WPd9Zn2 in P4/mmm / r²SCAN / enthalpy of formation: -0.3 eV atom⁻¹
Y2RhNiAl, (100)-oriented film, roughly 8 angstroms thick, using the ordered phase's crystallographic axes, outermost aluminum atoms replaced by gallium / BEEF-vdW / near-Fermi-level density of states (DOS, window half-width ≈ 0.2 eV): 0.885 states/eV per atom
ZrNbO4 in I41md, No. 109, (110) facet, 9.6 Å thick / LDA (remark: doubtful: it includes the strain energy of another functional's geometry) / surface energy per unit area: 1.3 J m⁻²
Ca2CuF8 in C2/m, No. 12 / PBEsol+D3(BJ) (remark: doubtful: it includes the strain energy of another functional's geometry) / enthalpy of formation: -2.7 eV atom⁻¹
ZnHgGe2P3As in P1, No. 1 / HSE06 / hole conductivity effective mass (directional harmonic mean): 0.205 m₀ / mixing energy relative to Hg2Ge2P3As and Zn2Ge2P3As in the C2 structure: 4.798 meV per atom
YAu4 in C2/m, No. 12, point defect Cd_Au, 1 out of 24 / MACE-MPA-0 (machine-learned potential) / substitution energy: 0.2 eV
Mg6AuZn in I4/mmm / HSE06 / near-Fermi-level density of states (DOS, window half-width ≈ 0.2 eV): 0.291 states/eV per atom
TaOI2 in C2/m, No. 12 / HISS / computed band-gap energy: 2.1 eV
AuBiTe, (001)-oriented film, roughly 10 angstroms thick, using the ordered phase's crystallographic axes, outermost bismuth atoms replaced by indium / r²SCAN / ionisation energy: 5.0 eV
CdHg3S2SeTe in Amm2, No. 38 / r2SCAN+D3(BJ) (remark: doubtful: it includes the strain energy of another functional's geometry) / enthalpy of formation: -0.3 eV atom⁻¹
IrSn2 in Fm-3m, No. 225, point defect Zr_Ir, 1 out of 8 / r²SCAN / a-axis lattice constant: 6.429 Å / mean distance between the dopant and its 8 nearest neighbours: 2.946 Å / relative change in volume per atom: 2.889 %
MgPtPd4 in Cmmm, No. 65 / MACE-MPA-0 (machine-learned potential) / G_VRH: 51.14 GPa / VRH Young's modulus: 136.5 GPa / Hill-averaged Poisson ratio: 0.335 / polycrystalline longitudinal elastic wave velocity v_l: 4.237 km/s / transverse wave speed c_T in a polycrystalline solid: 2.113 km/s / Debye temperature derived from elastic moduli: 282.5 K
Y2C3N6 in C2/m, No. 12, point defect Ru_Y, 1 out of 6 / r²SCAN / net spin magnetic moment per cell: 1 μ_B / maximum spin magnetic moment on a single atom: 0.703 μ_B
CaSiO3-walstromite, point defect Zr_Ca (site 2 of 3), 1 out of 6 / HSE06 / computed widest DOS gap near the Fermi level E_F: 5.382 eV / computed occupied-unoccupied gap: 0.777 eV / net spin magnetic moment per cell: 2 μ_B / maximum spin magnetic moment on a single atom: 1.292 μ_B
LaLu3Te2SeS in Pm, No. 6 / r²SCAN / transverse wave speed c_T in a polycrystalline solid: 2.059 km/s / Debye temperature derived from elastic moduli: 232.2 K
MgTl2SiSe4 in I-42m, No. 121, (100) facet, 11.9 Å thick / LAK / ionisation energy: 6.0 eV
Ba2RhPdGa in P4/nmm, Rb substituting for Ba (10-fold site), 25% Rb / HSE06 / near-Fermi-level density of states (DOS, window half-width ≈ 0.4 eV): 0.370 states/eV per atom
Sc3CoAl3Sn2 in P31m, No. 157, point defect Ga_Al, 1 out of 9 / HSE06 / near-Fermi-level density of states (DOS, window half-width ≈ 0.4 eV): 0.297 states/eV per atom
Pb5S3SeTe in Imm2, No. 44, (100) facet, 6.4 Å thick / MACE-MPA-0 (machine-learned potential) / surface energy per unit area: 0.4 J m⁻²
Sc3Au2Cu in P4/mmm, No. 123 / r2SCAN+SOC / near-Fermi-level density of states (DOS, window half-width ≈ 0.2 eV): 0.643 states/eV per atom
LiFeTi2O6 in R3, Na substituting for Li, 1 in 4 / RS-DDH (remark: not the ground state) / computed widest DOS gap near the Fermi level E_F: 3.292 eV / computed occupied-unoccupied gap: 3.292 eV / net spin magnetic moment per cell: 20 μ_B / maximum spin magnetic moment on a single atom: 4.103 μ_B
MoPt3Pd3 in P63/m, No. 176, (0001) facet, 4.5 Å thick / PBEsol / electron work function: 5.3 eV
Zr4AuGaN2 in P-6m2, No. 187, point defect Ga_Zr^0 (site 1 of 2), pure-element reservoirs, 32-atom supercell / SG4 (remark: doubtful: it includes the strain energy of another functional's geometry) / defect formation energy: 3.2 eV
Cs2GeAs2 in Ibam, No. 72, point defect V_Ge^0, 30-atom host supercell / r2SCAN+rVV10 / computed widest DOS gap near the Fermi level E_F: 0.464 eV / computed occupied-unoccupied gap: 0.000 eV
chalcopyrite CuBSe2, (110) facet, 9.3 Å thick / HSE06 / computed direct band gap: 2.256 eV
Ti5Co4Cu in P4/mmm, No. 123, (110) facet, 6.2 Å thick / EAM (force field) / surface energy per unit area: 1.7 J m⁻²
AuInSb in F-43m, No. 216, (110) facet, 4.7 Å thick / PBEsol / surface energy per unit area: 0.5 J m⁻²
TiIr7 in Fm-3m, No. 225, point defect Au_Ir (next to 10 Ir and 2 Ti), 1 out of 28 / PBEsol / near-Fermi-level density of states (DOS, window half-width ≈ 0.4 eV): 0.746 states/eV per atom
Mo2C in R-3m, No. 166, (11-20) facet, 8.9 Å thick / LDA / electron work function: 4.0 eV; vs experimental value: Mo2C (phase not stated): work function 4.74 eV
HfRhNiSn in F-43m, No. 216 / r²SCAN / enthalpy of formation: -0.6 eV atom⁻¹
Y2Co12P7 in P-6, No. 174, point defect S_P (site 1 of 3), 1 out of 14 / PBEsol / near-Fermi-level density of states (DOS, window half-width ≈ 0.4 eV): 0.713 states/eV per atom / degree of spin polarisation around E_F: -5.18 % / net spin magnetic moment per cell: 8.846 μ_B / maximum spin magnetic moment on a single atom: 0.652 μ_B
RuCo4Si5 in P4/mmm, No. 123, (101) facet, 11.1 Å thick / r²SCAN (remark: doubtful) / electron work function: 4.7 eV